DFT results

formula	space group	case	theory	remark	result
Cl⁻ production by DEA to gas-phase ZrHCl2 with ZrHCl as the neutral fragment	-	-	B2GP-PLYP-D3(BJ)//ωB97X-D3(BJ)	not checked against measurements	thermochemical threshold energy at 0 K 1.87 eV
amorphous InGaZnO4	-	In atom (bonded to 5 O; 4.00 Å from the defect) at an O vacancy holding two H (charge 0; as two H on metals; the missing O was bonded to 1 In and 2 Ga; nearest metals Ga at 2.0 Å, Ga at 2.0 Å, In at 2.4 Å, Zn at 2.9 Å and Zn at 3.0 Å)	HSE06 on r2SCAN geometries	such values missed their lab check, which had only other elements; a learned potential made the glass; the sign means little, as η is near 1	quadrupole coupling C_Q of ¹¹⁵In -194 MHz
Si(100)-(2×1) passivated with one F per dimer atom (two per dimer)	-	etch step (*Si)SiF3 → *SiF + SiF2(g) (SiF2 leaving; once the site has reacted with 2 F2), 1.18 nm² cell	rev-vdW-DF2//r2SCAN+rVV10	r2SCAN+rVV10 missed its lab check on barriers	activation barrier 1.95 eV; reverse barrier (from the adsorbed products) 0.17 eV; overall barrier (largest rise from any state to a later one, desorption included) 1.99 eV
thermal ALD of Al3Ti on Al-terminated Al3Ti(110) from Ti(N(CH3)2)2Cl2, then AlH3(N(CH3)3)	-	doses: 10 Pa for 2 s then 100 Pa for 10 s, with 5 s purges	a mean-field microkinetic model on RPBE//rev-vdW-DF2 (worse than guessing on published processes)	this model missed its lab check; growth from the precursor alone may be false; the model has no sink for the precursor's carbon, so any that stays limits growth; some by-products' volatility is assumed; saturation is unsure, as dense layers rebuild the surface; the cycles deposit an excess of the co-reactant's metal; the co-reactant alone keeps depositing its own metal	net Al growth per cycle (100 °C) 320000 atoms/nm²; net Ti growth per cycle (100 °C) 0.00 atoms/nm²; net Al growth per cycle (200 °C) 1.7e+06 atoms/nm²; net Ti growth per cycle (200 °C) 0.00 atoms/nm²; net Al growth per cycle (300 °C) 1.6e+06 atoms/nm²; net Ti growth per cycle (300 °C) 0.00 atoms/nm²
Co dopant at the coincidence-site-lattice interface between Ru(0001) and two stacked graphene sheets	-	one solute atom per 0.82 nm², matched at 13:16 surface cells, rotated by 13.9°, graphene strained by -1% and -1%	r2SCAN+rVV10	not checked against measurements; an idealized interface, with no sites tried inside the graphene	segregation energy from a substitutional site in bulk Ru (negative if bound) (most stable site) -0.57 eV
N dangling bond (backed by three Ga) near the interface of SiO2 on the polar faces of GaN	-	0.8 Å into the GaN from interface 2, the N face, (000-1), of GaN against SiO2, total charge 0, reaction: N• + H2 → N-H + H	r²SCAN	one path at one site in one model; the reactants have a lower arrangement; not checked against measurements	forward barrier 0.03 eV; reaction energy (final less initial state) -0.62 eV
gas-phase reaction ZnMe(StBu) → ZnMe + StBu	-	-	a collision-limit estimate on r2SCAN-D4//PBE0-D3(BJ)	not checked against measurements	log10 of an upper bound on the high-pressure rate constant in s⁻¹ (200 °C) -18.5; log10 of an upper bound on the high-pressure rate constant in s⁻¹ (300 °C) -12.1; log10 of an upper bound on the high-pressure rate constant in s⁻¹ (400 °C) -7.6
SiFI2* -> SiI2* + F* on δ-Ni2Si(100) with Ni termination, in the b < a < c setting	-	-	RPBE//rev-vdW-DF2	-	activation barrier from the adsorbed reactant 1.52 eV
cubic zinc(II) sulfide	-	nitrogen on the sulfur site, in its lowest form at each charge	r²SCAN	not checked against measurements	relaxation volume (charge 0) -10.5 Å³; slope of the formation energy with tensile biaxial strain in the (001) plane (charge 0) 41 meV/%; slope of the formation energy with tensile strain under uniaxial stress along [110] (charge 0, minimum over orientations) 19 meV/%; slope of the formation energy with tensile strain under uniaxial stress along [110] (charge 0, maximum over orientations) 23 meV/%
methylated amorphous SiO2 (a model of SiOCH), with 2.8 Si-CH3 and 1.4 OH per nm²	-	reaction O-H* + Ru(C6H6)(chd) → O-Ru(chd)(C6H6·H)* (Ru(C6H6)(chd) = (benzene)(1,3-cyclohexadiene)ruthenium), 1.45 nm² cell, gas at 10 Pa	transition-state theory on HSE06-D3(BJ)//r2SCAN+rVV10	r2SCAN+rVV10 missed its lab check on sticking probabilities; a higher saddle may lie on the way; a lower path may exist; one patch of a glass that a learned potential made; the slab may have a lower form; with estimated vibrations	log10 of the rate constant of the reaction from the adsorbed state in s⁻¹ (250 °C) -4.4
Ga vacancy with added H near the interface of amorphous SiO2 on amorphous InGaZnO4 (model 2)	-	2.4 Å into the amorphous InGaZnO4 from interface 1	HISS	one site in one model; includes a wider rearrangement of the stack; not checked against measurements	binding energy (positive if bound) relative to a free H atom (charge -2 before and after) 4.97 eV; binding energy (positive if bound) relative to a free H atom (Fermi level at the VBM of amorphous InGaZnO4) 6.13 eV; binding energy (positive if bound) relative to a free H atom (Fermi level at mid-gap of amorphous InGaZnO4) 4.36 eV
bare cubic TaN(100), distorted	-	MoF6 adsorbed, 1.54 nm² cell	transition-state theory on r2SCAN+rVV10	not checked against measurements; a structure isn't fully relaxed; the ideal slab's distortion is peculiar to this cell	Arrhenius activation energy of molecular desorption (250 °C) 5.79 eV; log10 of the prefactor of molecular desorption in s⁻¹ (250 °C) 18.4; log10 of the rate constant of molecular desorption in s⁻¹ (150 °C) -50.6; log10 of the rate constant of molecular desorption in s⁻¹ (250 °C) -37.4; log10 of the rate constant of molecular desorption in s⁻¹ (350 °C) -28.4; log10 of the rate constant of molecular desorption in s⁻¹ (450 °C) -22.0
clean W(110) surface versus an a-SiO2 surface with 4.1 OH groups per nm²	-	initial uptake of dichlorobis(cyclopentadienyl)hafnium after the inhibitor aniline (100 Pa; a layer with a one-molecule gap in each cell wherever it stays), precursor at 10 Pa	transition-state theory on rev-vdW-DF2//r2SCAN+rVV10 (no better than guessing on published processes)	this method missed its lab check on sticking probabilities; first steps on ideal surfaces, not a film's selectivity; one patch of a glass that a learned potential made; the reference surface relaxed to a lower form; the slab has a lower form; this approach missed its lab check on selectivity; uptake on SiO2 may be too low; uptake on W(110) may be too high	log10 of the uptake rate on W(110) over that on SiO2 (150 °C) 3.9
Ca2MgPt2	Immm	averaged over orientations, single crystal with fully diffuse surfaces	PBEsol + a Boltzmann size-effect model	not checked against measurements; its bulk resistivity comes from a calculation that missed its lab check	square-wire resistivity at 295 K (5 nm wide) 40.2 μΩ cm; square-wire resistivity at 295 K (10 nm wide) 24.8 μΩ cm; square-wire resistivity at 295 K (20 nm wide) 16.9 μΩ cm; square-wire resistivity at 295 K (50 nm wide) 12.1 μΩ cm
Si at the Σ3(112)[1-10] symmetric tilt GB in fcc Rh	-	substituting for Rh, 2.83 solute atoms per nm²	r²SCAN	-	shortest Si-Rh distance 2.51 Å; Bader charge of the Si solute 0.75 e; expansion normal to the boundary, relative to the clean one -0.05 Å
cyclic surface species [C(C(CH2)(CH3))CHCHC(CH3)(O)CHCH] on Ru(10-11)	-	-	rev-vdW-DF2	-	net Bader charge on the adsorbate -1.10 e; work function change on adsorption (one adsorbate per 1.59 nm²) -0.79 eV; highest harmonic wavenumber of the adsorbate 3091 cm-1